First-principles data

With r2SCAN+rVV10, we obtain for an inhibitor layer of (dimethylamino)dimethyl(octyl)silane (bound by SiMe2(nOct)(NMe2) → SiC12H28N* + ½ H2) on bare Cu(111) (1.48 nm² cell) (remark: this method missed its lab check on layers' densities and losses) a reaction energy per added molecule (from 0 to 0.7 per nm²) of -1.18 eV, a reaction energy per added molecule (from 0.7 to 1.3 per nm²) of -0.83 eV and a reaction energy per added molecule (from 1.3 to 2 per nm²) of 0.16 eV.